{"formula": "non-crystalline Ga–Ge–As–Se (5 at.% Ga, 26 at.% Ge, 17 at.% As and 52 at.% Se)", "xc": "r2SCAN with HSE06's shift", "remark": "a learned potential made the glass", "n(1550 nm)": 2.981}
{"formula": "amorphous Ge35Te34S31", "xc": "r2SCAN with HSE06's shift", "remark": "a learned potential made the glass", "n(1550 nm)": 3.264}